Calculated properties

Compound  Symmetry  System  Theory  Remark  Result
zinc-blende GeSi  -  strontium incorporated on the germanium sublattice (SrGe)  HSE06  a charge may not be stable; not converged with the cell's size  trap level E_t − E_v (−1/−2) 0.81 eV; trap depth E_c − E_t (−1/−2) 0.29 eV
Si site occupied by Y in a stack of amorphous SiO2 between two Ru(0001) contacts with an extra 1.1 O per nm²  -  2.6 Å from the electrode surface plane at interface 1, coordinated by 4 O, 10.5×10¹³ cm⁻²  HSE06  one site in one model; run without spin  Bader electrons gained by the electrode from the defect -0.26; Bader charge of the Y atom 2.21 e
ZrO2:Ca (Pca2₁, 3.12% cation-site substitution, 1.56% of O sites vacant for charge balance)  -  (111) film with ε_xx = ε_yy = -1% in the film plane, one quasirandom Zr31CaO63 supercell, monodomain, index 1 for the long axis, index 3 for the polarization direction relative to fluorite  r2SCAN  not checked against measurements  piezoelectric modulus e33 -1.48 C m⁻²; piezoelectric modulus e31 -1.35 C m⁻²; piezoelectric modulus e32 -1.87 C m⁻²; piezoelectric modulus e15 -0.20 C m⁻²; piezoelectric modulus e24 0.70 C m⁻²
OH- and NH-terminated β-Si3N4(0001) (6.0 OH/nm², 6.0 NH/nm²)  -  reaction O-H* + HfCl4 → O-HfCl3* + HCl at a full inhibitor layer of (dimethylamino)trimethylsilane (bound by SiMe3(NMe2) + H* → SiC3H9* + C2H7N; 2.0 per nm²), 1.50 nm² periodic slab, gas held at 10 Pa  transition-state theory on optB88-vdW//r2SCAN+rVV10  not checked against measurements; from a constrained structure, not a true saddle; the slab has a lower form; with estimated vibrations  log10 of the net turnover frequency in s⁻¹ at 150 °C, neglecting competing reactions -11.6; log10 of the net turnover frequency in s⁻¹ at 250 °C, neglecting competing reactions -9.6; log10 of the net turnover frequency in s⁻¹ at 350 °C, neglecting competing reactions -8.2
glassy InGaZnO4  -  Ga atom (neighbours O at 1.84, 1.90, 1.96, 2.00 and 2.07 Å; nearest metal Zn at 2.94 Å; 2.48 Å from the defect) at interstitial H (charge +1; as a hydroxyl; nearest metals Ga at 2.5 Å, Zn at 2.6 Å, Zn at 2.7 Å, In at 2.7 Å and Zn at 3.1 Å)  HSE06 ΔSCF on r2SCAN geometries  not checked against measurements; a learned potential made the glass; without the cell's charged background, about 0.2 eV higher per unit of positive charge  Ga 2p core-level binding energy shift relative to the Ga average in the defect-free film 0.18 eV
fluorine substituting for oxygen in amorphous indium gallium zinc oxide (In:Ga:Zn = 5:1:6)  -  -  HSE06 (relaxed in HSE06)  a learned potential made the glass; not checked against measurements; the sites that gave a value needn't be typical  O vacancy filling energy standard deviation across sites (½F2 as the source, initial charge +2, final charge +1, Fermi energy at the CBM) 0.40 eV
the gas-phase protolysis MoCl5 + (CH3)2NNH2 → Mo(CH3N(CH3)NH)Cl4 + HCl  -  -  r2SCAN-D4//ωB97X-D3(BJ)  the same calculation in ωB97M-V missed its lab check on transition metals' reaction enthalpies  ΔH of reaction at 298 K -58.1 kJ/mol
step in which adsorbed CH2CH and adsorbed O react to give adsorbed CH2C and adsorbed OH on Mo(111)  -  -  rev-vdW-DF2  -  d(C–H) at the transition state for the bond being cleaved 1.37 angstrom; transition-state H–O distance for the bond being formed 1.32 angstrom; magnitude of the TS imaginary frequency with the slab atoms held fixed 1363 cm-1; net Bader charge of the adsorbate at the transition state -1.87 e; ZPE(TS) − ZPE(reactant state) -0.14 eV
orthorhombic Ni2Si  Pnma, #62  0.2 at.% Si-rich  r2SCAN + transition-state theory with r2SCAN vibrations  this method missed its lab check on diffusion in compounds; a lower path may exist  local Arrhenius slope at 300 °C, as an activation energy, of the net-transport (not tracer) diffusivity of Ni in the a direction 1.38 eV; base-10 logarithm of the net-transport diffusion coefficient of nickel along [100], as distinct from its tracer value, in cm²/s at 100 °C -22.7; base-10 logarithm of the net-transport diffusion coefficient of nickel along [100], as distinct from its tracer value, in cm²/s at 300 °C -16.1; base-10 logarithm of the net-transport diffusion coefficient of nickel along [100], as distinct from its tracer value, in cm²/s at 400 °C -14.3; pre-exponential factor of the net-transport (not tracer) diffusion coefficient of Ni along a 0.0001 cm²/s; ΔV* for Ni diffusion ∥ a (net transport, not tracer) 0.47 atomic volumes
third intermediate in the aqueous cleavage of the Si-O bond of SiF3-OSi(OH)2F (a cluster model of SiO2) by acid hydrolysis with H3O⁺  -  3 further explicit waters, etchant at 1 mol/L, associative path; at this point: adduct  B3LYP-D4/C-PCM  -  Si–O distance to the leaving group 1.916 angstrom
(O2)_i in amorphous In–Ga–Zn–O (In:Ga:Zn = 2:1:3)  -  void-adjacent site average  HISS  a learned potential made the glass; not checked against measurements, and a related check on crystals missed  effective correlation energy U 0.19 eV
bare amorphous Al2O3 substrate  -  surface O atom (bonded to 2 Al; 1.2 Å below the surface's top heavy atom; one of 4 alike)  r2SCAN+rVV10  one small patch, and a learned potential made the glass  min. O-Al bond distance 1.69 angstrom; longest O–Al bond length 1.70 angstrom
Ti(NH)* → Ti* + NH* step on nitrogen/titanium-terminated TiN(100)  -  -  harmonic transition-state theory on RPBE//rev-vdW-DF2  -  log10(k_1/s⁻¹), forward step, T = 200 °C -10.2; log10(k_1/s⁻¹), forward step, T = 300 °C -6.3; log10(k_1/s⁻¹), forward step, T = 400 °C -3.6; log10 of the reverse rate constant in s⁻¹ at 300 °C, per site at unit coverages 11.4
electron-impact ion-pair formation from gas-phase AlH(NH3) giving Al(NH3)⁺ and H⁻  -  -  B2GP-PLYP-D3(BJ)//ωB97X-D3(BJ)  not checked against measurements  0 K thermochemical limit for the reaction 7.35 eV
tetragonal Ta4N5  I4/m, #87  aluminum incorporated on the nitrogen sublattice (AlN), lowest-energy inequivalent site  RPBE on r2SCAN geometries  not checked against measurements  Al impurity formation energy, referenced to bulk Al and N2 2.61 eV
hexagonal GaN  -  defect pair of iron incorporated on the gallium sublattice and a nitrogen-site vacancy (FeGa–VN), charge +3, spin 5/2, about C3v symmetry, nucleus: Ga with 4 N at 1.93 to 1.95 Å, 5.0 Å from the atom with the most spin, mean of 3 alike  PBEsol on HSE06 geometries  -  e²qQ/h for ⁶⁹Ga -7.73 MHz; site spin magnetisation (Voronoi-cell integration) 0.001 electrons
an isolated pair of neutral S and Tl atoms  -  lowest electronic state found, head-on collision, by centre-of-mass energy  scalar-relativistic LDA  not checked against measurements  distance of closest approach at 300 eV 0.845 angstrom; distance of closest approach at 1000 eV 0.608 angstrom; distance of closest approach at 3000 eV 0.4251 angstrom
the reaction Ru(CH3CH)* → Ru* + CH3CH* on Ru(10-15)  -  -  rev-vdW-DF2  this method missed its lab check  reaction barrier measured from the adsorbed reactant 0.73 eV
a free-standing (01-12) film of 8 cation layers cut from α (corundum, R-3c) Ga2O3  -  indexed on a 5.0 × 5.0 × 13.4 Å cell, with 1 HF taken up on each face per 27 Å² cell  one-shot HSE06 on r2SCAN+rVV10 orbitals and geometries  this method missed its lab check; sensitive to the arrangement of H; the k-mesh can miss a band edge  ionization energy from the bulk VBM averaged over both surfaces 9.39 eV
hydrogen interstitial (H_i) in a-In-Ga-Zn-O with In:Ga:Zn = 2:1:1  -  171-atom supercell, sample 5  HSE06  a learned potential made the glass; not checked against measurements; the RPA puts such levels lower in energy  position of the (+1/-1) defect level below the bottom of the conduction band (energetically most favourable site for each charge, hydride centres only at -1) -1.09 eV; E_c − E(+1/-1), lowest-energy site for each charge state -0.74 eV
monoclinic ZrO2  -  defect pair of carbon incorporated on the oxygen sublattice and magnesium incorporated on the zirconium sublattice (CO–MgZr), charge +4, at a 3-fold site of O, C1 symmetry, local vibrational mode: the 2nd highest of 3  r2SCAN  its lab check passed, but had no case like this  harmonic isotopic shift Δν relative to ¹²C on ¹³C labeling of the defect's C atom -39.3 cm-1
the gas-phase reaction Ni(PMe3)4 → Ni(PMe3)3 + PMe3  -  -  ωB97M(2)//PBE0-D3(BJ)  this method missed its lab check  bond strength as the dissociation enthalpy at T = 298 K 183.4 kJ/mol
bare Cu(111) surface  -  (cyclopentadienyl)tris(dimethylamido)hafnium adsorbed on a full inhibitor layer of butylphosphonic acid (bound by BuPO3H2 → PC4H10O3* + ½ H2; 5.4 per nm²), less one molecule per cell,, slab cell with a surface area of 1.48 nm²  rev-vdW-DF2//r2SCAN+rVV10  not checked against measurements; the reference layer relaxed to a lower form  energy of molecular adsorption, with negative values meaning bound -0.49 eV
(001)-oriented ferroelectric PbTiO3 film (P4mm) sandwiched between short-circuited TiN(001) electrodes  -  16 cation planes thick, ending in TiO2 below and PbO above, rock-salt TiN strained to fit the film, abrupt single-domain model, polarized away from the top interface, at the interface that the polarization points away from  r2SCAN+rVV10  not checked against measurements; the electrode is strained by up to 8.1%  areal density of O(film)–Ti(electrode) contacts 6.6 per nm²; d_min(O_film–Ti_electrode) 1.77 angstrom; average length of interfacial contacts between O atoms of the film and Ti atoms of the electrode 1.77 angstrom; areal density of Pb(film)–Ti(electrode) contacts 33.2 per nm²; d_min(Pb_film–Ti_electrode) 3.28 angstrom; average length of interfacial contacts between Pb atoms of the film and Ti atoms of the electrode 3.56 angstrom